Computed values

Formula; System; Theory; Result
third transition state in the aqueous cleavage of the Si-Si bond of SiHF-Si on an edge of a ten-atom cage cut from silicon and capped with H, as on a (100) face (a cluster model of silicon) by water (helped by H3PO4); "3 further explicit waters, etchant at 1 mol/L, associative path; at this point: 3 H transfers"; B3LYP-D4/C-PCM; "interatomic distance r(Si-Si) for the bond to the departing group 4.055 Å; unsigned wavenumber of the imaginary mode 734 cm^-1"
the first transition state in the aqueous cleavage of the Si-Si bond of Si(OH)3-Si(SiH3)2GeH3 (a cluster model of SiGe) by water; "3 further explicit waters, in pure water, associative path; at this point: Si-O forms"; B3LYP-D4/C-PCM; "interatomic distance r(Si-Si) for the bond to the departing group 2.341 Å; unsigned wavenumber of the imaginary mode 113 cm^-1; Si···O distance for the bond being formed 2.285 Å; attack angle relative to the bond to the leaving group 83 deg"